Computed values

According to HSE06 ΔSCF on r2SCAN+rVV10 geometries, an F atom (bonded to C; F-C 1.37 Å; one of 3 alike) of intact adsorbed hexafluoroacetylacetone (enol) on surface-fluorinated monoclinic HfO2(001) bearing 7.6 bridging fluorine atoms per square nanometer (coverage 0.95 × 10¹⁴ cm⁻²) (remark: its lab check passed, but had no case like this; one of several forms of this termination; the surface is metastable, as it has a lower form; at best metastable, as a reacted form is lower) has a core-level F 1s binding energy (from the vacuum level of the adsorbate-free surface, calibrated to one measured line) of 693.02 eV.